TiO2 in the anatase structure, (100) film at +0.5% biaxial strain, space group Imma, the ideal anatase cell's axes
functional: LDA
remark: the same calculation in r2SCAN+rVV10 missed its lab check; r2SCAN+rVV10 missed a lab check of how strain shifts anatase's soft mode
soft-mode frequency along a: 250 cm-1
soft-mode frequency along b: 229 cm-1
soft-mode frequency along c: 342 cm-1
soft-mode share of the ionic permittivity along a: 0.73
soft-mode share of the ionic permittivity along b: 0.79
soft-mode share of the ionic permittivity along c: 1